First-principles data

According to HSE06, the complex formed by substitutional tin on the hafnium site and substitutional indium on the hafnium site in monoclinic hafnium oxide (No. 14) (charge 0, spin 1/2, about C1 symmetry, nucleus: Hf with 7 O at 2.04 to 2.22 Å, 2.22 Å from the atom with the most spin) (remark: a lower, rearranged state exists; the isotropic part lacks core polarization) has a principal component of A(¹⁷⁷Hf) with the smallest absolute value of -14.0 MHz, a ¹⁷⁷Hf principal hyperfine coupling constant (middle by magnitude) of -14.9 MHz and a largest-magnitude principal value of the ¹⁷⁷Hf hyperfine tensor of -16.6 MHz.